{"compound": "free pair of neutral nickel and yttrium atoms", "system": "lowest-lying state found, measured from the free-atom dissociation limit", "method": "scalar-relativistic ωB97M-V", "remark": "not checked against measurements", "interaction energy at a separation of 0.6 Å [eV]": 980.9, "interaction energy at a separation of 0.7 Å [eV]": 538.8, "interaction energy at a separation of 0.8 Å [eV]": 299.7, "interaction energy at a separation of 0.9 Å [eV]": 173.5, "interaction energy at a separation of 1 Å [eV]": 103.6, "interaction energy at a separation of 1.1 Å [eV]": 62.62}
{"compound": "amorphous Ga2O3", "system": "H atom (neighbours Ga at 1.69 Å (which has 4 O), Ga at 1.93 Å (3 O), Ga at 2.06 Å (3 O); nearest O at 2.42 and 2.46 Å) at an O vacancy holding one H (charge 0; as H on metal; the missing O was bonded to 3 Ga; nearest metals Ga at 1.6 Å, Ga at 1.8 Å, Ga at 2.0 Å, Ga at 3.2 Å and Ga at 3.4 Å)", "method": "LAK on r²SCAN geometries", "remark": "not checked against measurements; a learned potential made the glass; this form is never the stable one in HSE06", "isotropic ¹H HFCC [MHz]": 127, "principal value of A(¹H) with the smallest magnitude [MHz]": 113, "¹H hyperfine interaction along the principal axis of second-strongest coupling [MHz]": 116, "principal ¹H hyperfine coupling constant of greatest magnitude [MHz]": 154}
{"compound": "thermally activated (plasma-free) ALD of Mo3Si on Mo3Si(110) with Si termination, half-cycles in the order MoF5, Si2H6", "system": "doses: 10 Pa for 2 s then 100 Pa for 10 s, with 5 s purges", "method": "a mean-field microkinetic model on r²SCAN+rVV10//rev-vdW-DF2 (worse than guessing on published processes)", "remark": "this model missed its lab check; growth from the precursor alone may be false; some by-products' volatility is assumed; saturation is unsure, as dense layers rebuild the surface; no growth of Mo3Si; that may be false, as this functional puts deposition too far uphill", "net Mo GPC at 100 °C [atoms/nm²]": 0.083, "net Si GPC at 100 °C [atoms/nm²]": 0.17}
{"compound": "Si-Si bond cleavage in Si(OH)3-SiH3 (a cluster model of silicon) by HF in aqueous solution", "system": "6 extra explicit H2O, [etchant] = 1 M, associative pathway", "method": "r²SCAN-D4/SMD//B3LYP-D4", "remark": "this method missed its lab check", "relative Gibbs energy of the pre-reactive complex (25 °C, separated reactants as zero) [kJ mol⁻¹]": 11.0, "G(TS1) − G(separated reactants) for Si–F formation at 25 °C [kJ mol⁻¹]": 47.2, "G_rel of the intermediate (adduct, 25 °C, separated reactants as reference) [kJ mol⁻¹]": 40.6, "ΔG‡ measured from the separated reactants at 25 °C (TS2: Si–Si scission and H transfer) [kJ mol⁻¹]": 68.4, "Gibbs energy ΔG of the post-reactive complex relative to the reactants at infinite separation (25 °C) [kJ mol⁻¹]": -110.4}
{"compound": "free pair of neutral selenium and tungsten atoms", "system": "spin-polarized (unrestricted), lowest state found", "method": "scalar-relativistic r²SCAN", "⟨S²⟩ value at R = 0.35 Å": 0.00, "⟨S²⟩ value at R = 0.4 Å": 2.01, "⟨S²⟩ value at R = 0.45 Å": 2.00, "⟨S²⟩ value at R = 0.5 Å": 0.00, "⟨S²⟩ value at R = 0.6 Å": 0.00, "⟨S²⟩ value at R = 0.7 Å": 0.00}
{"compound": "slab model of the monoclinic HfO2 (110) surface (P21/c, free-standing, 4 cation layers)", "system": "uncovered surfaces", "method": "r²SCAN+rVV10", "remark": "not checked against measurements", "surface stress component parallel to the 5.25 Å lattice vector (positive = tensile) [N/m]": -2.45, "τ⊥ (surface stress normal to the 5.25 Å cell edge, tension positive) [N/m]": 2.22, "unsigned shear surface stress along the cell's 5.25 Å side [N/m]": 0.08}
{"compound": "loss of H⁺ from [Zn(C2H7O7P2)(H2O)4]⁺ to give [Zn(C2H6O7P2)(H2O)4] in water", "system": "ligand, in any protonation state: 1-hydroxyethane-1,1-diphosphonate", "method": "r²SCAN-D4/SMD//B3LYP-D4 with 12 explicit outer waters", "remark": "the same calculation in ωB97M-V/SMD missed its lab check; the method's mean absolute error on like measurements is 2.6 log units", "pKa (25 °C)": 2.0}
{"compound": "reaction Co(tmeda)Cl2* → Co(CH3N(CH3)CH2CHN(CH3)CH3)Cl2* + H* on Al/Co-terminated CoAl(110)", "system": "tmeda: tetramethylethylenediamine", "method": "r²SCAN+rVV10//rev-vdW-DF2", "remark": "the same calculation in rev-vdW-DF2 missed its lab check; the energy of spin polarization is rev-vdW-DF2's; may be off by tenths of an eV, from the treatment of spin; may be too high, as its change with spin is borrowed; the slab's lower magnetic state isn't used", "activation barrier relative to the adsorbed reactant [eV]": 1.40}
{"compound": "Ta", "space_group": "P42/mnm", "system": "interstitial Si", "method": "r2SCAN meta-GGA", "Si Bader charge [e]": -1.39, "local magnetic moment on Si [μ_B]": 0.0, "defect relaxation volume [Å³]": 15.2, "minimum Si-Ta distance [Å]": 2.49}
{"compound": "transition state for the gas-phase protolysis reaction Al(CH3)2Cl + HI → Al(CH3)2I + HCl", "system": "S = 0 pathway", "method": "ωB97X-D3(BJ)", "imaginary frequency magnitude [cm^-1]": 539, "Hirshfeld fragment charge (first reactant) [e]": -0.05}
{"compound": "the gas-phase reaction Zr(MeCp)2Me(OMe) + NH3 → Zr(MeCp)2(NH2)(OMe) + CH4", "method": "PBE0-D3(BJ)", "remark": "not checked against measurements", "298 K reaction enthalpy [kJ mol⁻¹]": -85.0, "ΔS(298 K, 1 bar) for the reaction [J/(mol K)]": -11}
{"compound": "elementary step CH3CH2CH3* → CH3CH2CH2* + H* on the Si-terminated (011) surface of PtSi (axes b < a < c)", "method": "optB88-vdW//rev-vdW-DF2", "remark": "the same calculation in rev-vdW-DF2 missed its lab check", "activation barrier relative to the adsorbed reactant [eV]": 1.33, "transition-state energy referenced to the vapor-phase reactant [eV]": 0.93}
{"compound": "the gas-phase reaction WH5 → WH4 + H", "method": "PBE0-D3(BJ)", "initial-state W-H bond length for the ligand that is lost [Å]": 1.717, "total Wiberg-Mayer bond index to the leaving ligand": 0.95, "inverse compliance constant of the breaking bond [N/m]": 227, "total Bader charge of the departing ligand in the reactant complex [e]": -0.42, "unrelaxed electronic dissociation energy [kJ mol⁻¹]": 311}
{"compound": "cubic Ag (silver)", "space_group": "Fm-3m", "system": "Bi substituting for Ag at an intrinsic stacking fault (ISF) on (111), with respect to the same site in the bulk", "method": "PBEsol on rescaled r²SCAN geometries (VASP)", "remark": "not checked against measurements", "E_seg (hexagonal stacking, 1.2 Å from the fault midplane) [eV]": -0.079, "relative energy of the site with local cubic stacking at a distance of 3.6 Å from the middle of the fault [eV]": -0.036}
{"compound": "β-silicon nitride", "system": "Ta interstitial defect, global-minimum configuration found for each charge state", "method": "DD-r²SCAN", "remark": "not checked against measurements", "Ω_rel for q = +2 with EF at the valence-band maximum [Å³]": 3.9, "defect relaxation volume in charge state +2 at EF = E_CBM [Å³]": 8.4}
{"compound": "single adatom of Cr on a one-layer-thick MoS2 sheet", "method": "r²SCAN+rVV10", "remark": "this method missed its lab check on metal adatoms", "Eb of the adatom relative to the free atom (negative = bound) [eV]": -1.370}